Simulation summary

compound; symmetry; case; theory; result
ordered Si2.5Ge0.5C2; Cm; -; HSE06 hybrid DFT; volume 11.9 Å³ per atom
AgAlO5S; C2/c; -; r2SCAN-L; hole mass (harmonic mean over directions) 3.991 m_e
Li9BiSb2; Immm; -; PET-OMAD-S (machine-learned potential); volume 17.5 Å³ per atom
Sn2GeSi2; R-3m; +1.6% biaxial strain in the (0001) plane; DFT (PBEsol); lowest optical phonon at the zone centre (negative if imaginary) 30.28 cm⁻¹